When Ge on Si's site next to Zn on Si's site in diamond cubic Si (space group Fd-3m) (charge -1, spin 1/2, about Cs symmetry, nucleus: Si with 4 Si at 2.35 to 2.36 Å, 5.97 Å from the atom with the most spin) is calculated with PBEsol on HSE06 geometries (remark: sensitive to the k-mesh; the isotropic part lacks core polarization), the isotropic hyperfine interaction with the ²⁹Si nucleus is -8.33 MHz and the b(²⁹Si) (A∥ = a + 2b) is -3.37 MHz.